Within ωB97X-D3(BJ), the gas-phase protolysis Mo(N(CH3)2)4 + (CH3)3CNH2 → Mo((CH3)3CNH)(N(CH3)2)3 + HN(CH3)2 is found to have a Mo-N distance (reacting bond in the first reactant) of 1.93 Å, a Mo-N Mayer bond order (reacting bond in the first reactant) of 0.96, a Hirshfeld charge on the Mo in the first reactant of 0.64 e, a H-N distance (reacting bond in the second reactant) of 1.02 Å and a H-N Mayer bond order (reacting bond in the second reactant) of 0.99.
Within ωB97X-D3(BJ), the gas-phase reaction Mo(N(CH3)2)4 + Si(OH)(NH2)3 → Mo(OSi(NH2)3)(N(CH3)2)3 + HN(CH3)2 (second reactant: a molecular model of a silanol on nitride; surface modeled: silicon nitride) is found to have a Mo-N distance (reacting bond in the first reactant) of 1.93 Å, a Mo-N Mayer bond order (reacting bond in the first reactant) of 0.96, a Hirshfeld charge on the Mo in the first reactant of 0.64 e, a H-O distance (reacting bond in the second reactant) of 0.96 Å and a H-O Mayer bond order (reacting bond in the second reactant) of 0.94.
MoI4 + (CH3)2NNH2 → Mo(CH3N(CH3)NH)I3 + HI (protonolysis, gas phase) was studied in ωB97X-D3(BJ), where its Mo-N distance (new bond in the first product) equals 1.91 Å, its Mo-N Mayer bond order (new bond in the first product) equals 1.40, its Hirshfeld charge on the Mo in the first product equals 0.43 e, its H-I distance (new bond in the second product) equals 1.61 Å and its H-I Mayer bond order (new bond in the second product) equals 0.99.
Within B3LYP-D4/C-PCM, the first transition state in the aqueous cleavage of the Mo-N bond of MoO2(OH)-NHMoO2OH (a cluster model of the oxidised surface of a nitride of Mo) by H2O2 (keeping its O-O bond) (3 further explicit waters, etchant at 1 mol/L, a path on which the metal first binds the new group; at this point: Mo-O forms) is found to have a Mo-N distance (bond to the leaving group) of 2.092 Å, a magnitude of the imaginary frequency of 87 cm-1, a Mo-O distance (forming bond) of 3.139 Å and an angle between the forming bond and the bond to the leaving group of 69 degrees.